Q: What does DFT-r2SCAN give for Y6Ni2Ir (Immm)?
A: The density of states at the Fermi level with spin-orbit coupling is 0.70 per eV per atom and the cohesive energy with SOC is 4.84 eV atom⁻¹.

Task: estimate the DFT-r2SCAN result for NbV4W3 (Pmmm).
Answer: density of states at the Fermi level with spin-orbit coupling 1.07 per eV per atom and cohesive energy with SOC 5.99 eV atom⁻¹

Q: What does DFT-r2SCAN give for Hf5Rh4Cu (P4/mmm)?
A: The density of states at the Fermi level with spin-orbit coupling is 0.79 per eV per atom and the cohesive energy with SOC is 6.24 eV atom⁻¹.

Q: What does DFT-r2SCAN give for U4Ru7Ge6 (Im-3m)?
A: The density of states at the Fermi level with spin-orbit coupling is 1.05 per eV per atom.

Task: estimate the DFT-r2SCAN result for MnAuZn3 (Cmcm).
Answer: density of states at the Fermi level with spin-orbit coupling 0.34 per eV per atom

Q: What does DFT-r2SCAN give for HfFeSn (P-62m)?
A: The density of states at the Fermi level with spin-orbit coupling is 0.36 per eV per atom.

Q: What does DFT-r2SCAN give for CaRh2Sb2 (C2/m)?
A: The density of states at the Fermi level with spin-orbit coupling is 0.35 per eV per atom.

Task: estimate the DFT-r2SCAN result for Hf4C2SbP (P-6m2).
Answer: density of states at the Fermi level with spin-orbit coupling 0.48 per eV per atom

Task: estimate the DFT-r2SCAN result for NaPtAuO4 (Imma).
Answer: density of states at the Fermi level with spin-orbit coupling 0.56 per eV per atom

Q: What does r2SCAN+rVV10 give for CuTeSe3 (P-1)?
A: The density of states at the Fermi level with spin-orbit coupling is 0.35 per eV per atom.

Q: What does DFT-r2SCAN give for SrIrGe2 (Cmcm)?
A: The density of states at the Fermi level with spin-orbit coupling is 0.44 per eV per atom.

Task: estimate the DFT-r2SCAN result for Nb6W (R-3).
Answer: density of states at the Fermi level with spin-orbit coupling 1.19 per eV per atom and cohesive energy with SOC 6.53 eV atom⁻¹

Q: What does DFT-r2SCAN give for Pd3Au3Al2 (P-62m)?
A: The density of states at the Fermi level with spin-orbit coupling is 0.42 per eV per atom.

Task: estimate the DFT-r2SCAN result for FeIr (Cm).
Answer: density of states at the Fermi level with spin-orbit coupling 0.74 per eV per atom and cohesive energy with SOC 5.59 eV atom⁻¹

Q: What does DFT-r2SCAN give for SrNiRhSb2 (P4/nmm)?
A: The density of states at the Fermi level with spin-orbit coupling is 0.60 per eV per atom.

Task: estimate the DFT-r2SCAN result for Sc6AsP2Te3 (C2/m).
Answer: density of states at the Fermi level with spin-orbit coupling 0.46 per eV per atom